Nb6Mo5Cu (space group Immm) was studied in r²SCAN, where its real part of the relative permittivity at 633 nm equals -9.7 and its Im(ε) at 633 nm equals 32.
Within r2SCAN+U+rVV10, CrS2O8 (space group C2/m, #12) is found to have a Cr 3d electron count per atom (filled states) of 4.0, a barycentre of the filled part of the Cr 3d band referenced to the Fermi energy of -2.98 eV, a S 3p electron count per atom (filled states) of 1.2, a barycentre of the filled part of the S 3p band referenced to the Fermi energy of -6.52 eV, an O 2p electron count per atom (filled states) of 4.7 and a barycentre of the filled part of the O 2p band referenced to the Fermi energy of -3.40 eV.
Within r²SCAN, Cu4MgY3 (space group R-3m, #166) is found to have an interband part of Im ε(ω) at a photon energy of 0.5 eV of 85, an interband part of Im ε(ω) at a photon energy of 0.75 eV of 65, an interband part of Im ε(ω) at a photon energy of 1 eV of 34, an interband part of Im ε(ω) at a photon energy of 1.25 eV of 16, an interband part of Im ε(ω) at a photon energy of 1.5 eV of 8.5 and an interband part of Im ε(ω) at a photon energy of 2 eV of 9.8.
Within r²SCAN, DyPd2Si (space group Pnma) is found to have an average Dy Bader charge of 1.66 e, an average Pd Bader charge of -0.86 e and an average Si Bader charge of 0.06 e.
Fr2KMo3F12 (space group R-3m) was studied in HSE06, where its calculated lowest direct bandgap equals 3.29 eV.
Within r²SCAN, ZnNiY (space group P-62m, #189) is found to have a volume of 17.6 Å³/atom.
Within r2SCAN+rVV10, AuRb4I2Br (space group P2/m, #10) is found to have a volume of 44.3 Å³/atom.
NbScSb (space group Pnma, #62) was studied in r²SCAN, where its interband part of Im ε(ω) at a photon energy of 0.5 eV equals 28, its interband part of Im ε(ω) at a photon energy of 0.75 eV equals 32, its interband part of Im ε(ω) at a photon energy of 1 eV equals 29, its interband part of Im ε(ω) at a photon energy of 1.25 eV equals 24, its interband part of Im ε(ω) at a photon energy of 1.5 eV equals 21 and its interband part of Im ε(ω) at a photon energy of 2 eV equals 19.
Within r2SCAN+rVV10, K6WP4 (space group P63mc) is found to have a cohesive energy with SOC of 3.07 eV atom⁻¹.
Within HSE06, Mn4Be3Si3O12Se (space group P-43n, #218) is found to have a calculated lowest direct bandgap of 4.57 eV.
WNb6Ta2 (space group P-1, #2) was studied in r²SCAN, where its free-carrier plasma frequency equals 6.55 eV, its rms electron group velocity at EF equals 4.98 ×10⁵ m/s, its figure of merit ρ0λ equals 6.29 ×10⁻¹⁶ Ω m², its minimum plasma frequency equals 6.29 eV, its max. plasma freq. equals 6.75 eV and its resistivity scaling figure of merit ρλ for the best axis equals 6.00 ×10⁻¹⁶ Ω m².
Within r2SCAN+rVV10, AgYS2 (space group R-3m, #166) is found to have a volume of 26.5 Å³/atom.
Within r2SCAN+U+rVV10, Co2Tl3LiCl8 (space group P-3m1, #164) is found to have a Weiss temperature of -12 K.
Within r²SCAN, ZnCuSe2 (space group Cm, #8) is found to have a visible light transmission (VLT) through a 10 nm film of 89 %, a spectral extent of optical hyperbolicity of 0.00 eV and an interband ε2 averaged over 800–2500 nm of 12.
ScSrSi (space group P4/nmm, #129) was studied in r²SCAN, where its B0 equals 46 GPa.
Within r²SCAN, Pt2Sc3Y (space group Pmc2_1, #26) is found to have a ρ × λ (worst axis) of 36.4 ×10⁻¹⁶ Ω m².